compound  symmetry  system  functional  remark  result
gas-phase dissociative electron attachment e⁻ + SiI(OMe)3 → SiI(OMe)2 + OCH3⁻  -  -  ωB97M-V//ωB97X-D3(BJ)  not checked against measurements  reaction threshold energy from thermochemistry at 0 K 3.66 eV
c-Si  -  $\mathrm{Ge_{Si}}$-$\mathrm{N_{Si}}$, charge 0, spin 1/2, about C3v symmetry, nucleus: Si with 4 Si at 2.35 to 2.36 Å, 5.86 Å from the atom with the most spin, mean of 3 alike  PBEsol on HSE06 geometries  sensitive to the k-mesh; the isotropic part lacks core polarization  ²⁹Si isotropic hyperfine coupling constant -18.8 MHz; ²⁹Si anisotropic HFCC A$_{aniso}$ (A∥ = A$_{iso}$ + 2A_aniso) -1.88 MHz
MoCl$_{4}$* on H-precovered Mo(110), 10.7 H nm⁻²  -  supercell area of 1.12 nm²  r²SCAN+rVV10//rev-vdW-DF2  the same calculation in rev-vdW-DF2 missed its lab check on clean surfaces; it may split as it lands  binding energy to the surface (negative if bound) -4.52 eV
m-HfO$_{2}$  -  $\mathrm{Si_{Hf}}$-$\mathrm{F_{i}}$, charge -1, C1 symmetry, local vibrational mode: the highest of 4, shared by the defect's Si and F  HSE06 at r²SCAN's lattice  its lab check passed, but had no case like this  harmonic frequency 1091 cm⁻¹
Mn-doped m-HfO$_{2}$ (P21/c), 6.25 cat% Mn, with 3.12% compensating O vacancies  -  fully relaxed, single Hf$_{30}$Mn$_{2}$O$_{62}$ SQS  HSE06 on r²SCAN+rVV10 geometries  not checked against measurements  computed bandgap (counting any defect levels) 3.4 eV
the antiphase boundary on (3 1 0) with displacement vector 1/2[1 -1 1] in CsCl-type RuAl  -  -  PBEsol + Landauer transport  the same calculation in r2SCAN missed its lab check on pure metals' clean boundaries  specific resistance 2.14 fΩ m²; R̄ 73.8 %; Landauer conductance divided by cross-sectional area 0.3458 ×10¹⁵ S/m²
gaseous IrBr3  -  -  PBE0-D3(BJ)  a ground state's spin is unsure  singlet-state energy minus triplet-state energy 19.7 kJ/mol; energy of the quintet relative to the triplet 26.5 kJ/mol
cubic GaAs  -  $\mathrm{Cu_{Ga}}$, defect charge -2, conc. 1E20 cm-3, temp. 300 K, relaxation-time approx., w/o free-carrier scattering  HSE06 (partly with r²SCAN force constants) + T-matrix and Boltzmann transport  the same calculation in r2SCAN missed its lab check on dopants that give free carriers; the defect's scattering is probably a little low; the change in the bonds probably reaches beyond the atoms calculated  frequency below which phonons contribute 50% of κ$_{L}$ 1.6 THz; phonon MFP at 50% thermal conductivity accumulation 230 nm
amorphous mixed oxide of indium, gallium and zinc in the atomic proportions 1:1:2  -  Zn atom (bonded to 4 O; 2.92 Å from the defect) at interstitial H (charge -1; as H on metal; nearest metals In at 1.8 Å, In at 1.9 Å, Zn at 2.2 Å, Zn at 2.9 Å and Zn at 3.2 Å)  LAK on r²SCAN geometries  such values missed their lab check; a learned potential made the glass; usually not the lowest form at this charge; includes a lasting rearrangement of the glass  C_Q(⁶⁷Zn) 22.9 MHz
gaseous Nb(NtBu)(OH)3  -  -  PBE0-D3(BJ)  -  molecular dipole moment 3.31 D; energy of the highest-lying occupied molecular orbital -7.43 eV; computed ΔE$_{HOMO}$-LUMO 6.88 eV; ZPE 436.5 kJ/mol; standard entropy S° at 298 K 460 J/(mol K); ω of the strongest IR band (harmonic) 3949 cm⁻¹
MgF$_{2}$ surface with (110) orientation  -  reaction Mg* + 2 F* + 2 CH4(g) → Mg vacancy + Mg(CH3)2(g) + 2 HF(g) at a top Mg atom (originally bonded to 5 F), 1.58 nm² supercell  r²SCAN+rVV10  this method missed its lab check on which materials etch  overall reaction energy per atom removed 10.48 eV
α-Al$_{2}$O$_{3}$(0001), hydroxylated, 15.3 bridging OH groups/nm²  -  reaction O-H* + Ru(EtCp)2 → O-Ru(EtCp)* + EtCpH (first ligand exchange), 1.37 nm² supercell  r²SCAN+rVV10  not checked against measurements; includes a rearrangement after desorption  E$_{des}$ of the gaseous product -0.69 eV
amorphous mixed oxide of indium, gallium and zinc in the atomic proportions 3:2:1  -  O atom (bonded to 3 In and 1 Ga; 2.80 Å from the defect) at an O vacancy holding one H (charge -1; as H on metal; the missing O was bonded to 3 In and 1 Ga; nearest metals Ga at 2.0 Å, In at 2.3 Å, In at 2.3 Å, In at 2.8 Å and Zn at 3.5 Å)  HSE06 on r²SCAN geometries  such values missed their lab check; a learned potential made the glass; it may ionize in a larger cell; metals trap two of the electrons, and in HSE06 such forms are almost never as stable as charge +1; includes a lasting rearrangement of the glass  ¹⁷O quadrupolar coupling constant C_Q 1.86 MHz
initially bare AlN(10-10) after substitution of 3.2 N per nm², each by 3 Cl  -  0.93 nm² supercell  r²SCAN+rVV10  -  number of broken back bonds per cell 0.0
H-covered Al0.25Ga0.75N(0001)  -  reaction Mg(C5H5)2(g) + H* → MgC5H5* + C5H6(g) (exchange with a surface group; the molecule's C atom bonds to the surface group's H atom, and the rest of the molecule stays on the surface) at a surface Ga atom, H on three top atoms in four, 1.04 nm² cell  ωB97M-V//r²SCAN+rVV10  not checked against measurements; one random arrangement of the alloy; other bonds change too  energy of reaction between isolated reactants and isolated products 0.60 eV; reaction energy from separated reactants to adsorbed products, before desorption -0.29 eV; E$_{des}$ of the gaseous product 0.89 eV
gaseous CoI(CO)3  -  name: tricarbonyliodocobalt  ωB97M-V//ωB97X-D3(BJ)  a ground state's spin is unsure  electronic energy difference (singlet minus triplet) 0.51 eV
Ga$_{2}$O$_{3}$(010) (β phase, bare surface)  -  reaction Ga(HCOO)* + HCOOH(g) → Ga(HCOO)2* + H* (on O) at a top Ga atom (originally bonded to 3 O), 1.37 nm² supercell  HSE06-D3(BJ)//r²SCAN+rVV10  not checked against measurements; a state may be metastable; the surface is metastable, as it has a lower form  ligand uptake energy (negative = exothermic) -2.71 eV
clean Ru(0001) surface  -  N atom (bonded to 2 C and Hf, and to Ru of the surface; one of 3 alike) of intact adsorbed Hf(NMe2)4, areal coverage of 0.99 per square nanometer  PBEsol ΔSCF on r²SCAN+rVV10 geometries  not checked against measurements  chemical shift of the nitrogen 1s binding energy relative to N with 2 C and one Hf as neighbours in TDMAH vapour, with the surface's pre-adsorption work function added 0.87 eV
Cu$_{2}$O(100) model of the Cu native oxide, with 5.6 bridging OH sites per nm²  -  full inhibitor layer of trimethoxy(propyl)silane (bound by Si(nPr)(OMe)3 + H* → SiC5H13O2* + CH4O), A = 1.43 nm², θ = 2.1 molecules nm⁻²  r²SCAN+rVV10  this layer may not form  widest pinhole diameter upon removal of the most weakly adsorbed molecule 4.2 angstrom; van der Waals footprint of the molecules as a fraction of the surface area 0.90; widest opening diameter 1.8 angstrom; mean molecular height above the surface, measured to the topmost atom 4.8 angstrom
freestanding (100)-oriented monoclinic Hf$_{0.5}$Zr$_{0.5}$O$_{2}$ (P21/c) thin film with a thickness of 6 cation layers  -  alternating Hf and Zr planes, 2 NH$_{3}$ adsorbed per 27 Å² cell on each surface  HSE06 on r²SCAN+rVV10 geometries  not checked against measurements; sensitive to the arrangement of H; the k-mesh can miss a band edge  electron affinity E$_{vac}$ − E$_{C}$ (bulk E$_{C}$, avg. of both faces) -0.25 eV
orthorhombic RhSi  Pnma, No. 62  jump of one host Rh atom into a neighboring Rh vacancy, hop length 3.09 Å, hop vector (0, -1, 0) in units of the lattice vectors a, b, c  DFT (PBEsol)  not checked against measurements  saddle-point energy relative to the initial state 2.77 eV
Ta(NH$_{2}$)F$_{3}$* decomposition to TaF$_{3}$* and NH$_{2}$* over the N-terminated (10-11) facet of epsilon-TaN  -  -  rev-vdW-DF2  -  d(Ta–N) at the transition state for the bond being cleaved 3.28 angstrom; magnitude of the imaginary frequency at the transition state in the rigid-slab approximation 134 cm⁻¹; net atomic Bader charges summed over the adsorbate in the transition state -0.53 e; ZPE correction to E$_{a}$,fwd -0.06 eV
the gas-phase dissociative electron attachment e⁻ + GeMe2(vinyl) → GeMe2⁻ + C2H3  -  -  CCSD(T)//ωB97X-D3(BJ)  not checked against measurements  reaction threshold energy from thermochemistry at 0 K 1.94 eV
Si at the coincidence interface of Ru(0001) with Al-terminated α-Al2O3(0001)  -  one impurity atom per 0.76 nm², near-coincidence match of 3:1 surface cells, in-plane rotation 30°, misfit accommodated by straining Al$_{2}$O$_{3}$ -1.6% and -1.6%  DFT (PBEsol)  the same calculation in r2SCAN missed its lab check; an idealized interface, with no sites tried inside the Al2O3; the cell's two interfaces act on each other across the thin layer  Rice-Wang strengthening energy per solute atom (positive = strengthening, negative = embrittling), solute remaining on the Ru surface -0.57 eV